Relaxed structures from a DFT study of a neutral S atom on As's site in clean GaAs(001)-β2(2×4)

They can include metastable forms and reference structures, such as a clean host or a free molecule. Learned potentials proposed many of the starting structures, and made any amorphous part.

A slab (As87Ga76H24S, net moment 1 μB), relaxed in r2SCAN+rVV10 with the first 56 atoms held:
188
Lattice="15.9741 0 0 0 15.9741 0 0 0 27.5" pbc="T T F"
H 0.833 0 6
H 3.16 0 6
H 7.154 0 6
H 8.82 0 6
H 11.147 0 6
H 15.141 0 6
H 3.16 3.994 6
H 4.827 3.994 6
H 7.154 3.994 6
H 11.147 3.994 6
H 12.814 3.994 6
H 15.141 3.994 6
H 0.833 7.987 6
H 3.16 7.987 6
H 7.154 7.987 6
H 8.82 7.987 6
H 11.147 7.987 6
H 15.141 7.987 6
H 3.16 11.981 6
H 4.827 11.981 6
H 7.154 11.981 6
H 11.147 11.981 6
H 12.814 11.981 6
H 15.141 11.981 6
As 1.997 0 6.994
As 5.99 0 6.994
As 9.984 0 6.994
As 13.977 0 6.994
As 1.997 3.994 6.994
As 5.99 3.994 6.994
As 9.984 3.994 6.994
As 13.977 3.994 6.994
As 1.997 7.987 6.994
As 5.99 7.987 6.994
As 9.984 7.987 6.994
As 13.977 7.987 6.994
As 1.997 11.981 6.994
As 5.99 11.981 6.994
As 9.984 11.981 6.994
As 13.977 11.981 6.994
Ga 1.997 1.997 8.406
Ga 5.99 1.997 8.406
Ga 9.984 1.997 8.406
Ga 13.977 1.997 8.406
Ga 1.997 5.99 8.406
Ga 5.99 5.99 8.406
Ga 9.984 5.99 8.406
Ga 13.977 5.99 8.406
Ga 1.997 9.984 8.406
Ga 5.99 9.984 8.406
Ga 9.984 9.984 8.406
Ga 13.977 9.984 8.406
Ga 1.997 13.977 8.406
Ga 5.99 13.977 8.406
Ga 9.984 13.977 8.406
Ga 13.977 13.977 8.406
As 12.001 1.949 9.823
As 0.02 2.016 9.823
As 4.007 1.954 9.828
As 8.014 2.022 9.829
As 0.02 5.957 9.813
As 4.015 6.03 9.807
As 8.005 5.957 9.807
As 12 6.03 9.813
As 4.007 9.949 9.827
As 12.002 9.944 9.824
As 0.018 10.012 9.823
As 8.014 10.017 9.828
As 8.005 13.949 9.808
As 0.02 13.955 9.813
As 4.015 14.022 9.807
As 11.999 14.027 9.813
Ga 0.1 3.99 11.245
Ga 4.035 4.004 11.184
Ga 12.039 3.992 11.177
Ga 0.042 7.978 11.214
Ga 8.053 7.973 11.203
Ga 0.1 11.993 11.244
Ga 4.036 12.001 11.188
Ga 12.039 11.995 11.177
Ga 0.052 15.967 11.232
Ga 8.05 15.958 11.217
Ga 8.105 4.003 11.251
Ga 4.087 7.975 11.269
Ga 12.097 7.979 11.279
Ga 8.103 11.999 11.255
Ga 4.09 15.96 11.282
Ga 12.087 15.969 11.296
As 2.077 4.018 12.648
As 6.054 3.984 12.584
As 10.093 4.017 12.648
As 14.04 3.995 12.595
As 2.051 7.962 12.637
As 10.057 7.96 12.638
As 2.076 12.032 12.648
As 6.054 11.989 12.589
As 10.095 12.031 12.647
As 14.04 11.998 12.593
As 14.071 7.95 12.704
As 6.085 7.99 12.658
As 2.064 15.947 12.667
As 10.045 15.946 12.666
As 14.071 15.948 12.71
As 6.085 15.965 12.678
Ga 2.111 2.012 14.019
Ga 6.065 2.02 14.038
Ga 10.021 2.012 14.018
Ga 14.052 2.031 14.04
Ga 6.066 5.959 14.007
Ga 2.088 10.007 13.976
Ga 6.065 10.017 14.026
Ga 10.043 10.006 13.975
Ga 14.052 10.019 14.014
Ga 14.052 5.915 14.106
Ga 1.986 5.981 14.108
Ga 10.145 5.979 14.11
Ga 6.066 13.942 14.053
Ga 14.053 13.921 14.11
Ga 2.016 13.972 14.156
Ga 10.118 13.97 14.155
As 0.125 2.027 15.388
As 12.006 2.011 15.389
As 4.056 5.97 15.405
As 8.075 5.957 15.407
As 0.116 10.019 15.362
As 4.06 10.049 15.41
As 12.016 10.002 15.362
As 8.072 10.057 15.408
As 4.093 2.032 15.468
As 8.039 2.041 15.466
As 4.08 13.948 15.484
As 8.054 13.936 15.482
As 0.012 5.934 15.613
As 12.12 5.937 15.614
As 0.009 13.935 15.622
As 12.124 13.939 15.622
Ga 4.034 8.009 16.712
Ga 8.099 8.008 16.7
Ga 4.097 0.004 16.833
Ga 8.039 0.001 16.819
Ga 12.303 8.089 16.826
Ga 15.805 8.095 16.815
Ga 12.287 0.104 16.867
Ga 15.822 0.109 16.856
Ga 4.118 4.038 16.893
Ga 8.014 4.034 16.905
Ga 12.189 3.842 16.996
Ga 15.918 3.847 17.004
Ga 12.217 11.832 16.968
Ga 15.893 11.837 16.979
Ga 4.123 11.971 16.951
Ga 8.013 11.969 16.959
As 6.069 8.076 18.001
As 1.964 7.968 18.081
As 10.165 7.965 18.078
As 1.981 15.956 18.14
As 10.148 15.953 18.136
As 6.073 0.091 18.228
S 6.063 4.188 18.28
As 2.156 3.908 18.423
As 9.98 3.904 18.429
As 14.058 8.679 18.432
As 2.077 11.921 18.377
As 10.063 11.917 18.375
As 14.058 0.703 18.458
As 14.052 3.229 18.513
As 14.052 11.204 18.492
As 6.067 11.971 18.497
Ga 2.672 6.089 19.41
Ga 9.46 6.085 19.412
Ga 2.681 9.805 19.458
Ga 9.456 9.803 19.459
Ga 2.647 14.044 19.459
Ga 9.493 14.039 19.458
Ga 2.757 1.769 19.564
Ga 9.381 1.763 19.572
Ga 6.068 6.262 19.576
Ga 6.069 9.78 19.728
Ga 6.072 14.158 19.763
Ga 6.081 1.757 20.092
As 4.163 6.665 21.169
As 7.972 6.665 21.172
As 4.139 9.178 21.232
As 7.998 9.178 21.234
As 4.088 14.516 21.285
As 8.056 14.501 21.288
As 4.058 1.045 21.43
As 8.091 1.028 21.443

A slab (As87Ga76H24S, net moment 1 μB), relaxed in r2SCAN+rVV10 with the first 56 atoms held:
188
Lattice="15.9741 0 0 0 15.9741 0 0 0 27.5" pbc="T T F"
H 0.833 0 6
H 3.16 0 6
H 7.154 0 6
H 8.82 0 6
H 11.147 0 6
H 15.141 0 6
H 3.16 3.994 6
H 4.827 3.994 6
H 7.154 3.994 6
H 11.147 3.994 6
H 12.814 3.994 6
H 15.141 3.994 6
H 0.833 7.987 6
H 3.16 7.987 6
H 7.154 7.987 6
H 8.82 7.987 6
H 11.147 7.987 6
H 15.141 7.987 6
H 3.16 11.981 6
H 4.827 11.981 6
H 7.154 11.981 6
H 11.147 11.981 6
H 12.814 11.981 6
H 15.141 11.981 6
As 1.997 0 6.994
As 5.99 0 6.994
As 9.984 0 6.994
As 13.977 0 6.994
As 1.997 3.994 6.994
As 5.99 3.994 6.994
As 9.984 3.994 6.994
As 13.977 3.994 6.994
As 1.997 7.987 6.994
As 5.99 7.987 6.994
As 9.984 7.987 6.994
As 13.977 7.987 6.994
As 1.997 11.981 6.994
As 5.99 11.981 6.994
As 9.984 11.981 6.994
As 13.977 11.981 6.994
Ga 1.997 1.997 8.406
Ga 5.99 1.997 8.406
Ga 9.984 1.997 8.406
Ga 13.977 1.997 8.406
Ga 1.997 5.99 8.406
Ga 5.99 5.99 8.406
Ga 9.984 5.99 8.406
Ga 13.977 5.99 8.406
Ga 1.997 9.984 8.406
Ga 5.99 9.984 8.406
Ga 9.984 9.984 8.406
Ga 13.977 9.984 8.406
Ga 1.997 13.977 8.406
Ga 5.99 13.977 8.406
Ga 9.984 13.977 8.406
Ga 13.977 13.977 8.406
As 0.02 2.023 9.824
As 4.007 1.957 9.828
As 8.014 2.025 9.829
As 12.001 1.954 9.824
As 0.021 5.966 9.813
As 4.015 6.035 9.808
As 8.004 5.961 9.809
As 11.999 6.037 9.813
As 4.007 9.942 9.829
As 12 9.937 9.824
As 0.021 10.004 9.824
As 8.014 10.009 9.829
As 8.004 13.945 9.806
As 0.021 13.953 9.813
As 4.014 14.017 9.806
As 11.999 14.024 9.811
Ga 0.096 4.002 11.243
Ga 4.038 4.01 11.181
Ga 12.037 4.002 11.175
Ga 0.048 7.977 11.23
Ga 8.054 7.971 11.218
Ga 0.099 11.984 11.238
Ga 4.037 11.994 11.183
Ga 12.039 11.986 11.171
Ga 0.048 15.969 11.224
Ga 8.052 15.956 11.209
Ga 8.108 4.008 11.251
Ga 4.093 7.973 11.283
Ga 12.087 7.98 11.294
Ga 8.104 11.993 11.251
Ga 4.089 15.958 11.275
Ga 12.089 15.969 11.287
As 2.077 4.031 12.642
As 6.055 3.993 12.582
As 10.094 4.03 12.648
As 14.038 4.018 12.591
As 2.074 12.013 12.639
As 6.054 11.975 12.583
As 10.096 12.009 12.639
As 14.041 11.996 12.585
As 2.063 7.954 12.662
As 6.088 7.987 12.681
As 10.048 7.951 12.667
As 14.069 7.969 12.709
As 2.062 15.945 12.657
As 10.047 15.942 12.655
As 6.083 15.96 12.669
As 14.07 15.956 12.702
Ga 2.094 2.02 13.993
Ga 6.073 2.022 14.018
Ga 10.036 2.014 13.995
Ga 14.044 2.048 14.019
Ga 6.08 5.952 14.032
Ga 2.095 10.003 13.997
Ga 6.075 10.019 14.048
Ga 10.036 10.003 14.001
Ga 14.046 10.034 14.03
Ga 6.068 13.933 14.034
Ga 14.036 5.941 14.108
Ga 2.001 5.968 14.14
Ga 14.053 13.921 14.091
Ga 2 13.957 14.128
Ga 10.133 13.954 14.125
Ga 10.137 5.968 14.154
As 0.115 2.047 15.366
As 4.085 2.04 15.434
As 12.011 2.039 15.375
As 8.05 2.051 15.435
As 0.117 10.039 15.375
As 4.069 10.039 15.438
As 8.069 10.032 15.447
As 12.012 10.02 15.381
As 4.064 13.913 15.445
As 8.07 13.897 15.444
As 4.085 5.948 15.455
As 8.058 5.93 15.47
As 0.001 5.962 15.609
As 12.124 5.968 15.635
As 0.005 13.94 15.606
As 12.13 13.942 15.601
Ga 4.039 15.964 16.732
Ga 8.103 15.961 16.712
Ga 12.306 0.115 16.818
Ga 15.797 0.123 16.816
Ga 4.048 8.001 16.752
Ga 8.128 7.983 16.772
Ga 15.79 8.118 16.829
Ga 4.11 3.99 16.929
Ga 12.25 8.127 16.879
Ga 12.156 3.863 17.003
Ga 15.874 3.875 16.969
Ga 8.078 3.986 16.965
Ga 12.21 11.859 16.982
Ga 15.888 11.861 16.992
Ga 4.12 11.975 16.968
Ga 8.027 11.966 16.973
As 6.074 15.959 18.028
As 1.959 0.009 18.089
As 1.958 8.008 18.092
As 6.077 8.009 18.05
As 10.175 15.963 18.077
As 10.158 7.947 18.15
As 14.053 0.711 18.434
As 2.101 3.986 18.386
S 6.07 3.983 18.439
As 10.035 4.023 18.446
As 14.052 8.702 18.449
As 2.084 11.968 18.412
As 10.059 11.959 18.415
As 14.041 3.236 18.495
As 14.049 11.228 18.504
As 6.069 11.97 18.513
Ga 2.678 1.857 19.443
Ga 9.487 1.865 19.398
Ga 2.648 6.138 19.438
Ga 2.67 14.121 19.446
Ga 9.472 14.109 19.439
Ga 2.684 9.835 19.482
Ga 9.448 9.818 19.469
Ga 6.083 1.737 19.702
Ga 6.074 14.198 19.716
Ga 9.961 6.153 19.849
Ga 6.125 6.281 19.753
Ga 6.073 9.753 19.759
As 4.137 1.294 21.232
As 8.037 1.296 21.205
As 4.11 6.673 21.226
As 4.134 14.754 21.226
As 8.013 14.757 21.22
As 8.02 6.707 21.279
As 4.126 9.188 21.265
As 7.999 9.216 21.274

A slab (As87Ga76H24S, net moment 1 μB), relaxed in r2SCAN+rVV10 with the first 56 atoms held:
188
Lattice="15.9741 0 0 0 15.9741 0 0 0 27.5" pbc="T T F"
H 0.833 0 6
H 3.16 0 6
H 7.154 0 6
H 8.82 0 6
H 11.147 0 6
H 15.141 0 6
H 3.16 3.994 6
H 4.827 3.994 6
H 7.154 3.994 6
H 11.147 3.994 6
H 12.814 3.994 6
H 15.141 3.994 6
H 0.833 7.987 6
H 3.16 7.987 6
H 7.154 7.987 6
H 8.82 7.987 6
H 11.147 7.987 6
H 15.141 7.987 6
H 3.16 11.981 6
H 4.827 11.981 6
H 7.154 11.981 6
H 11.147 11.981 6
H 12.814 11.981 6
H 15.141 11.981 6
As 1.997 0 6.994
As 5.99 0 6.994
As 9.984 0 6.994
As 13.977 0 6.994
As 1.997 3.994 6.994
As 5.99 3.994 6.994
As 9.984 3.994 6.994
As 13.977 3.994 6.994
As 1.997 7.987 6.994
As 5.99 7.987 6.994
As 9.984 7.987 6.994
As 13.977 7.987 6.994
As 1.997 11.981 6.994
As 5.99 11.981 6.994
As 9.984 11.981 6.994
As 13.977 11.981 6.994
Ga 1.997 1.997 8.406
Ga 5.99 1.997 8.406
Ga 9.984 1.997 8.406
Ga 13.977 1.997 8.406
Ga 1.997 5.99 8.406
Ga 5.99 5.99 8.406
Ga 9.984 5.99 8.406
Ga 13.977 5.99 8.406
Ga 1.997 9.984 8.406
Ga 5.99 9.984 8.406
Ga 9.984 9.984 8.406
Ga 13.977 9.984 8.406
Ga 1.997 13.977 8.406
Ga 5.99 13.977 8.406
Ga 9.984 13.977 8.406
Ga 13.977 13.977 8.406
As 0.019 2.024 9.823
As 4.007 1.96 9.829
As 8.013 2.025 9.829
As 12.001 1.954 9.822
As 0.02 5.967 9.812
As 4.015 6.035 9.809
As 8.004 5.962 9.808
As 12 6.038 9.811
As 4.008 9.94 9.83
As 12.001 9.937 9.823
As 0.02 10.004 9.823
As 8.013 10.009 9.83
As 0.021 13.95 9.812
As 8.004 13.943 9.807
As 4.014 14.019 9.808
As 12 14.021 9.811
Ga 0.101 4.004 11.243
Ga 4.036 4.013 11.187
Ga 12.04 4.003 11.172
Ga 0.048 7.978 11.23
Ga 8.049 7.971 11.219
Ga 0.104 11.982 11.239
Ga 4.037 11.993 11.184
Ga 12.04 11.985 11.173
Ga 0.052 15.968 11.218
Ga 8.044 15.956 11.207
Ga 8.099 4.01 11.25
Ga 4.094 7.972 11.288
Ga 12.09 7.981 11.291
Ga 8.102 11.991 11.252
Ga 4.088 15.962 11.278
Ga 12.092 15.968 11.283
As 2.075 4.033 12.647
As 6.053 3.998 12.59
As 10.093 4.032 12.638
As 14.039 4.02 12.59
As 2.077 12.014 12.644
As 6.052 11.971 12.585
As 10.095 12.006 12.64
As 14.044 11.99 12.584
As 10.047 15.935 12.642
As 2.059 7.958 12.661
As 6.089 7.98 12.69
As 10.051 7.956 12.658
As 14.067 7.964 12.713
As 2.058 15.948 12.656
As 6.082 15.969 12.673
As 14.075 15.952 12.696
Ga 2.097 2.02 13.998
Ga 6.056 2.03 14.032
Ga 10.022 2.01 13.969
Ga 14.064 2.045 14.008
Ga 2.101 10.004 14.002
Ga 10.034 9.999 14.005
Ga 14.05 10.031 14.033
Ga 6.059 13.934 14.027
Ga 6.072 5.949 14.056
Ga 14.041 5.936 14.117
Ga 2.003 5.978 14.14
Ga 10.128 5.973 14.134
Ga 6.073 10.015 14.052
Ga 14.064 13.917 14.085
Ga 2.005 13.963 14.129
Ga 10.128 13.954 14.121
As 12.008 2.01 15.336
As 0.117 2.055 15.379
As 4.068 2.056 15.442
As 8.06 2.051 15.423
As 0.12 10.038 15.378
As 4.073 10.038 15.447
As 12.013 10.013 15.382
As 4.065 13.928 15.449
As 8.062 13.895 15.432
As 4.066 5.947 15.461
As 8.082 5.935 15.474
As 8.069 10.026 15.452
As 0.001 5.962 15.618
As 12.105 5.977 15.635
As 0.009 13.944 15.607
As 12.135 13.93 15.586
Ga 4.052 0.006 16.741
Ga 8.064 15.958 16.697
Ga 12.329 0.1 16.792
Ga 15.815 0.125 16.824
Ga 4.061 7.997 16.764
Ga 8.1 7.984 16.789
Ga 15.803 8.12 16.838
Ga 12.232 3.843 16.913
Ga 7.992 3.98 16.95
Ga 12.254 8.132 16.897
Ga 15.885 3.88 16.995
Ga 4.127 4.002 16.965
Ga 12.214 11.855 16.981
Ga 15.896 11.864 16.992
Ga 4.124 11.986 16.963
Ga 8.021 11.969 16.966
As 10.179 15.943 18.009
As 1.969 0.017 18.101
As 6.073 0.016 18.062
As 1.965 8.005 18.1
As 6.074 8.01 18.094
As 10.15 7.955 18.154
S 9.965 3.886 18.312
As 14.046 0.701 18.428
As 2.082 3.99 18.407
As 2.086 11.972 18.402
As 10.058 11.971 18.403
As 14.009 3.226 18.498
As 6.082 4.02 18.52
As 14.06 8.707 18.457
As 14.053 11.233 18.505
As 6.072 11.99 18.507
Ga 9.451 1.833 19.3
Ga 2.678 14.118 19.443
Ga 9.488 14.124 19.43
Ga 2.692 1.862 19.469
Ga 2.657 6.142 19.464
Ga 2.682 9.844 19.478
Ga 9.439 9.836 19.467
Ga 6.074 1.804 19.713
Ga 6.092 14.209 19.719
Ga 6.119 6.242 19.762
Ga 6.065 9.79 19.758
Ga 9.902 6.17 19.883
As 4.155 1.251 21.248
As 8.065 1.333 21.17
As 4.124 6.726 21.243
As 4.146 14.718 21.228
As 8.05 14.793 21.213
As 7.968 6.793 21.329
As 4.122 9.234 21.269
As 7.99 9.29 21.283

A slab (As87Ga76H24S, net moment 1 μB), relaxed in r2SCAN+rVV10 with the first 56 atoms held:
188
Lattice="15.9741 0 0 0 15.9741 0 0 0 27.5" pbc="T T F"
H 0.833 0 6
H 3.16 0 6
H 7.154 0 6
H 8.82 0 6
H 11.147 0 6
H 15.141 0 6
H 3.16 3.994 6
H 4.827 3.994 6
H 7.154 3.994 6
H 11.147 3.994 6
H 12.814 3.994 6
H 15.141 3.994 6
H 0.833 7.987 6
H 3.16 7.987 6
H 7.154 7.987 6
H 8.82 7.987 6
H 11.147 7.987 6
H 15.141 7.987 6
H 3.16 11.981 6
H 4.827 11.981 6
H 7.154 11.981 6
H 11.147 11.981 6
H 12.814 11.981 6
H 15.141 11.981 6
As 1.997 0 6.994
As 5.99 0 6.994
As 9.984 0 6.994
As 13.977 0 6.994
As 1.997 3.994 6.994
As 5.99 3.994 6.994
As 9.984 3.994 6.994
As 13.977 3.994 6.994
As 1.997 7.987 6.994
As 5.99 7.987 6.994
As 9.984 7.987 6.994
As 13.977 7.987 6.994
As 1.997 11.981 6.994
As 5.99 11.981 6.994
As 9.984 11.981 6.994
As 13.977 11.981 6.994
Ga 1.997 1.997 8.406
Ga 5.99 1.997 8.406
Ga 9.984 1.997 8.406
Ga 13.977 1.997 8.406
Ga 1.997 5.99 8.406
Ga 5.99 5.99 8.406
Ga 9.984 5.99 8.406
Ga 13.977 5.99 8.406
Ga 1.997 9.984 8.406
Ga 5.99 9.984 8.406
Ga 9.984 9.984 8.406
Ga 13.977 9.984 8.406
Ga 1.997 13.977 8.406
Ga 5.99 13.977 8.406
Ga 9.984 13.977 8.406
Ga 13.977 13.977 8.406
As 0.02 2.018 9.823
As 4.007 1.955 9.83
As 8.013 2.022 9.829
As 12.001 1.951 9.822
As 0.02 5.961 9.812
As 4.015 6.03 9.809
As 8.004 5.958 9.807
As 12 6.036 9.811
As 4.007 9.946 9.829
As 12.001 9.942 9.822
As 0.02 10.008 9.822
As 8.013 10.013 9.828
As 8.004 13.948 9.808
As 0.02 13.954 9.812
As 4.015 14.024 9.81
As 12 14.025 9.812
Ga 0.101 3.994 11.242
Ga 4.036 4.005 11.186
Ga 8.098 4.004 11.249
Ga 12.04 3.999 11.17
Ga 0.052 7.977 11.219
Ga 8.045 7.972 11.209
Ga 0.104 11.988 11.239
Ga 4.037 12 11.185
Ga 12.04 11.99 11.174
Ga 0.049 15.967 11.229
Ga 8.048 15.957 11.217
Ga 4.09 7.973 11.277
Ga 12.092 7.982 11.283
Ga 8.102 11.996 11.253
Ga 4.093 15.963 11.288
Ga 12.09 15.968 11.29
As 2.074 4.022 12.646
As 6.053 3.988 12.589
As 10.093 4.021 12.636
As 14.039 4.003 12.589
As 10.048 7.957 12.645
As 2.076 12.016 12.645
As 6.053 11.988 12.586
As 10.095 12.018 12.642
As 14.045 12.006 12.584
As 6.088 -0.001 12.689
As 2.059 7.951 12.654
As 6.083 7.984 12.674
As 14.074 7.97 12.698
As 2.058 15.941 12.662
As 10.049 15.937 12.656
As 14.07 15.955 12.71
Ga 2.093 2.011 14.004
Ga 10.03 2.01 13.989
Ga 14.045 2.042 14.038
Ga 6.057 5.951 14.032
Ga 2.099 9.998 13.99
Ga 6.06 10.021 14.029
Ga 10.036 10 13.985
Ga 14.062 10.039 14.014
Ga 6.07 2.032 14.055
Ga 14.063 5.935 14.085
Ga 2.006 5.968 14.133
Ga 10.117 5.972 14.111
Ga 6.074 13.94 14.053
Ga 14.052 13.924 14.106
Ga 2.007 13.958 14.143
Ga 10.127 13.957 14.143
As 0.113 2.05 15.387
As 4.068 2.034 15.446
As 11.994 2.004 15.385
As 8.063 5.928 15.44
As 0.123 10.037 15.371
As 4.068 10.028 15.434
As 12.022 10.03 15.355
As 8.06 10.058 15.419
As 8.077 2.045 15.455
As 4.066 5.925 15.457
As 4.07 13.917 15.463
As 8.072 13.929 15.469
As 0.006 5.956 15.609
As 12.12 5.974 15.58
As 0.005 13.946 15.617
As 12.127 13.946 15.614
Ga 4.054 7.983 16.74
Ga 8.066 8.002 16.7
Ga 8.098 0.006 16.789
Ga 15.797 0.127 16.843
Ga 12.334 8.117 16.802
Ga 15.818 8.113 16.823
Ga 4.058 15.967 16.764
Ga 12.25 0.096 16.884
Ga 12.248 3.886 16.91
Ga 15.883 3.879 16.998
Ga 4.125 3.972 16.964
Ga 7.988 3.99 16.95
Ga 12.211 11.852 16.978
Ga 15.898 11.859 16.99
Ga 4.125 11.963 16.963
Ga 8.021 11.977 16.967
As 10.179 8.032 18.016
As 1.962 0.011 18.104
As 1.972 7.997 18.099
As 6.073 7.974 18.063
As 6.071 15.957 18.093
As 10.148 0.067 18.153
S 9.957 4.062 18.318
As 2.082 3.968 18.408
As 14.062 8.693 18.435
As 2.086 11.962 18.403
As 10.06 11.961 18.403
As 14.038 0.719 18.451
As 14.006 3.247 18.508
As 6.078 3.946 18.519
As 14.052 11.217 18.496
As 6.073 11.95 18.507
Ga 9.464 6.137 19.281
Ga 2.672 6.12 19.439
Ga 2.664 14.113 19.45
Ga 9.461 14.125 19.434
Ga 2.681 1.841 19.496
Ga 2.697 9.838 19.471
Ga 9.473 9.826 19.458
Ga 6.07 6.168 19.696
Ga 6.092 9.738 19.736
Ga 6.068 14.159 19.739
Ga 6.121 1.733 19.778
Ga 9.896 1.827 19.899
As 8.066 6.625 21.151
As 4.144 6.706 21.224
As 8.043 9.137 21.235
As 4.117 14.696 21.244
As 4.137 1.23 21.269
As 7.97 1.172 21.34
As 4.154 9.213 21.252
As 8.003 14.651 21.255

A slab (As87Ga76H24S, net moment 1 μB), relaxed in r2SCAN+rVV10 with the first 56 atoms held:
188
Lattice="15.9741 0 0 0 15.9741 0 0 0 27.5" pbc="T T F"
H 0.833 0 6
H 3.16 0 6
H 7.154 0 6
H 8.82 0 6
H 11.147 0 6
H 15.141 0 6
H 3.16 3.994 6
H 4.827 3.994 6
H 7.154 3.994 6
H 11.147 3.994 6
H 12.814 3.994 6
H 15.141 3.994 6
H 0.833 7.987 6
H 3.16 7.987 6
H 7.154 7.987 6
H 8.82 7.987 6
H 11.147 7.987 6
H 15.141 7.987 6
H 3.16 11.981 6
H 4.827 11.981 6
H 7.154 11.981 6
H 11.147 11.981 6
H 12.814 11.981 6
H 15.141 11.981 6
As 1.997 0 6.994
As 5.99 0 6.994
As 9.984 0 6.994
As 13.977 0 6.994
As 1.997 3.994 6.994
As 5.99 3.994 6.994
As 9.984 3.994 6.994
As 13.977 3.994 6.994
As 1.997 7.987 6.994
As 5.99 7.987 6.994
As 9.984 7.987 6.994
As 13.977 7.987 6.994
As 1.997 11.981 6.994
As 5.99 11.981 6.994
As 9.984 11.981 6.994
As 13.977 11.981 6.994
Ga 1.997 1.997 8.406
Ga 5.99 1.997 8.406
Ga 9.984 1.997 8.406
Ga 13.977 1.997 8.406
Ga 1.997 5.99 8.406
Ga 5.99 5.99 8.406
Ga 9.984 5.99 8.406
Ga 13.977 5.99 8.406
Ga 1.997 9.984 8.406
Ga 5.99 9.984 8.406
Ga 9.984 9.984 8.406
Ga 13.977 9.984 8.406
Ga 1.997 13.977 8.406
Ga 5.99 13.977 8.406
Ga 9.984 13.977 8.406
Ga 13.977 13.977 8.406
As 0.019 2.021 9.823
As 4.007 1.957 9.829
As 8.014 2.025 9.83
As 12.001 1.952 9.823
As 0.02 5.959 9.814
As 4.013 6.023 9.814
As 8.007 5.95 9.814
As 12 6.03 9.814
As 4.011 9.942 9.82
As 12 9.94 9.815
As 0.02 10.009 9.815
As 8.009 10.011 9.821
As 0.02 13.957 9.814
As 4.013 14.029 9.814
As 8.006 13.958 9.815
As 11.999 14.028 9.813
Ga 0.098 3.994 11.249
Ga 4.028 3.996 11.199
Ga 12.041 3.995 11.182
Ga 0.052 7.982 11.211
Ga 8.04 7.972 11.204
Ga 0.103 11.985 11.233
Ga 4.045 11.993 11.172
Ga 8.094 11.992 11.24
Ga 12.035 11.987 11.164
Ga 0.048 15.972 11.229
Ga 8.057 15.972 11.229
Ga 4.083 -0.001 11.294
Ga 12.092 -0.001 11.293
Ga 8.112 3.995 11.266
Ga 4.099 7.974 11.27
Ga 12.087 7.983 11.276
As 6.054 3.994 12.592
As 14.04 4.001 12.604
As 2.068 7.965 12.632
As 10.04 7.965 12.632
As 2.086 12.001 12.622
As 6.053 11.98 12.584
As 10.084 12.001 12.621
As 14.04 11.992 12.57
As 6.084 0.001 12.686
As 2.063 4.006 12.666
As 10.107 4.006 12.666
As 6.085 7.982 12.679
As 14.071 7.981 12.681
As 2.047 15.962 12.677
As 10.062 15.962 12.677
As 14.071 15.963 12.713
Ga 6.065 2.036 14.047
Ga 6.066 5.952 14.045
Ga 2.101 9.998 13.988
Ga 6.065 10.017 14.037
Ga 10.03 9.998 13.987
Ga 14.051 10.034 14.018
Ga 6.066 13.938 14.039
Ga 2.039 2.014 14.071
Ga 10.093 2.013 14.071
Ga 14.052 2.041 14.061
Ga 2.021 5.989 14.1
Ga 10.111 5.989 14.1
Ga 14.053 5.957 14.071
Ga 2.025 13.944 14.098
Ga 10.108 13.943 14.099
Ga 14.053 13.913 14.077
As 4.062 2.049 15.449
As 8.07 2.058 15.448
As 0.121 10.034 15.362
As 4.068 10.034 15.437
As 8.063 10.043 15.435
As 12.009 10.02 15.363
As 4.067 13.921 15.448
As 8.066 13.911 15.447
As 0.055 2.031 15.5
As 12.077 2.02 15.501
As 4.061 5.939 15.453
As 8.071 5.93 15.452
As 12.105 6.014 15.55
As 0.034 13.895 15.548
As 12.098 13.902 15.55
As 0.027 6.007 15.55
Ga 4.053 7.99 16.748
Ga 8.08 7.99 16.736
Ga 4.059 15.972 16.746
Ga 8.075 15.972 16.734
Ga 12.304 8.117 16.83
Ga 15.805 8.12 16.819
Ga 12.309 15.966 16.864
Ga 15.801 15.967 16.853
Ga 4.101 3.992 16.964
Ga 8.034 3.992 16.972
Ga 12.238 3.997 16.968
Ga 15.87 3.998 16.975
Ga 12.213 11.855 16.962
Ga 15.895 11.857 16.971
Ga 4.118 11.975 16.958
Ga 8.017 11.975 16.966
As 1.962 8.004 18.093
As 6.069 7.991 18.077
As 10.167 8.004 18.09
As 1.973 15.97 18.091
As 6.07 15.972 18.078
As 10.156 15.97 18.088
S 14.051 3.954 18.314
As 2.044 3.992 18.412
As 10.093 3.993 18.414
As 14.058 8.704 18.434
As 2.08 11.968 18.397
As 10.058 11.969 18.399
As 6.066 3.99 18.504
As 14.052 11.235 18.482
As 6.066 11.973 18.504
As 14.059 15.961 18.511
Ga 2.659 1.85 19.462
Ga 9.476 1.851 19.462
Ga 2.65 6.139 19.452
Ga 9.484 6.14 19.453
Ga 2.681 9.844 19.468
Ga 9.454 9.844 19.469
Ga 2.669 14.11 19.451
Ga 9.465 14.11 19.451
Ga 6.068 1.78 19.735
Ga 6.068 6.202 19.728
Ga 6.068 9.767 19.741
Ga 6.069 14.184 19.731
As 4.123 1.248 21.246
As 8.013 1.249 21.247
As 4.121 6.724 21.237
As 8.015 6.724 21.239
As 4.124 14.714 21.242
As 8.013 14.714 21.244
As 4.129 9.231 21.257
As 8.007 9.231 21.258
